DFT results

TaNbC₂ in P4/mmm was studied in PBEsol, where its ΘD (elastic) equals 665.0 K.
ZrGe3O8 in Cmmm was studied in r²SCAN+rVV10, where its ΘD (elastic) equals 704.7 K.
HfTiS4 in P21/m was studied in PBEsol, where its ΘD (elastic) equals 345.2 K.
InGaAlP₃ in Cm was studied in SevenNet-0 (machine-learned potential), where its ΘD (elastic) equals 341.1 K.
CsLi3S2 in P-3m1 was studied in MS2, where its ΘD (elastic) equals 153.3 K.
PdSe (palladium(II) selenide) in P4₂/mmc was studied in PBEsol, where its ΘD (elastic) equals 157.0 K.
Experimentally, Si (Fd-3m) has a Debye temperature of 647 K (calorimetric, low-temperature limit, T to 0 K). Within PBEsol, hexagonal diamond silicon in P6₃/mmc is found to have a ΘD (elastic) of 616.1 K.
AgPAsI in Pmm2 was studied in PET-OMAD-S (machine-learned potential) (remark: doubtful: it relaxed to a cell whose proportions differ from the given one's by over 8%), where its ΘD (elastic) equals 176.8 K.
Within r²SCAN, TiTaC₂ in P4/mmm is found to have a ΘD (elastic) of 723.5 K.
BiAl₃O₆ in R3 was studied in PBE, where its ΘD (elastic) equals 569.0 K.
Within PET-MAD-S 1.6 (machine-learned potential), SrLa in P-6m2 is found to have a ΘD (elastic) of 137.8 K.
Within PBE, HfTaC2 in P4/mmm is found to have a ΘD (elastic) of 570.5 K.